DFT results

Ba3Mg2Cu2P4 (P-3m1) by optPBE-vdW -> atomic volume 24.5 A^3/atom
orthorhombic Mo5Ta (Cmmm), biaxially strained by -1% in the (001) plane by DFT (PBEsol) -> calculated E_g 0.00 eV